Simulation summary

Formula	Symmetry	Case	Functional	Remark	Result
Mg6Ge2Si	Immm	holes in the valence band	HSE06 + spin-orbit coupling	-	S (300 K, doping 1e+18 cm⁻³) 516 μV K⁻¹; S (300 K, doping 1e+19 cm⁻³) 321 μV K⁻¹; S (300 K, doping 1e+20 cm⁻³) 150 μV K⁻¹; S (300 K, doping 1e+21 cm⁻³) 44 μV K⁻¹
Bi3NbO7	C222_1	holes in the valence band	r2SCAN + spin-orbit coupling	-	S (900 K, doping 1e+18 cm⁻³) 797 μV K⁻¹; S (900 K, doping 1e+19 cm⁻³) 599 μV K⁻¹; S (900 K, doping 1e+20 cm⁻³) 401 μV K⁻¹; S (900 K, doping 1e+21 cm⁻³) 202 μV K⁻¹
half-Heusler FeTiTe	-	calculated at 600 K	r2SCAN meta-GGA	-	wavenumber below which modes carry 50% of the heat in a polycrystal with 100 nm grains 111 cm^-1; wavenumber below which modes carry 90% of the heat in a polycrystal with 100 nm grains 254 cm^-1
BaGeB2S6	P1	free carriers (electrons)	HSE06 + spin-orbit coupling	-	S (300 K, doping 1e+18 cm⁻³) -598 μV K⁻¹; S (300 K, doping 1e+19 cm⁻³) -400 μV K⁻¹; S (300 K, doping 1e+20 cm⁻³) -209 μV K⁻¹; S (300 K, doping 1e+21 cm⁻³) -70 μV K⁻¹
quartz-type GaAsO4	-	-	r2SCAN meta-GGA	-	powder d_eff 1.09 pm/V; d_max for E(2ω) ∥ E(ω) 1.58 pm/V; Miller's ratio 0.155 pm/V
SiTeS	P21/c	at 600 K	r2SCAN+rVV10	-	third- to second-order force ratio F3/F2 in percent at classical thermal displacements 23; percentage share of four-phonon interactions in the scattering of heat-conducting phonons 26; tunnelling contribution as a percentage of thermal conductivity 12
SnBr2	P6_3/m	-	r2SCAN+rVV10	-	average on-site force constant of Sn 56 N/m; average on-site force constant of Br 48 N/m
SrLaTa2O3N3	P1	holes in the valence band	HSE06 + spin-orbit coupling	-	S (300 K, doping 1e+18 cm⁻³) 616 μV K⁻¹; S (300 K, doping 1e+19 cm⁻³) 418 μV K⁻¹; S (300 K, doping 1e+20 cm⁻³) 224 μV K⁻¹; S (300 K, doping 1e+21 cm⁻³) 67 μV K⁻¹
2H-SiC	P63mc	-	r2SCAN meta-GGA	signs depend on the cell's orientation	ionic part of the EO coefficient r33 0.82 pm/V; ionic part of the EO coefficient r51 -0.24 pm/V; ionic part of the EO coefficient r13 -0.41 pm/V
Li8CeO6	R-3	free carriers (electrons)	r2SCAN + spin-orbit coupling	The electrons are so heavy that they may hop rather than move in bands, which the calculation assumes	maximum power factor divided by relaxation time at room temperature 0.13 ×10¹⁰ W/(m K² s); maximum power factor divided by relaxation time at 600 K 0.074 ×10¹⁰ W/(m K² s); maximum power factor divided by relaxation time at 900 K 0.083 ×10¹⁰ W/(m K² s)
BaMgSi	Pnma	-	r2SCAN meta-GGA	-	Ba a-axis RMS displacement at 298 K 0.107 Å; u_rms(Ba) along b at 298 K 0.108 Å; r.m.s. amplitude of thermal vibration of Ba along the c-axis at T = 298 K 0.128 Å; Mg a-axis RMS displacement at 298 K 0.113 Å; u_rms(Mg) along b at 298 K 0.113 Å; r.m.s. amplitude of thermal vibration of Mg along the c-axis at T = 298 K 0.129 Å
In3AlP4	P-43m	-	r2SCAN meta-GGA	-	one-dimensional rms displacement of In atoms at 298 K 0.096 Å; one-dimensional rms displacement of Al atoms at 298 K 0.091 Å; one-dimensional rms displacement of P atoms at 298 K 0.089 Å